PBE0@PBE predicts that Rb₂ClBr(1 1 0) surface (P4/mmm, no. 123) (d_slab = 8.7 Å) has a calculated direct gap E_g,dir of 5.700 eV.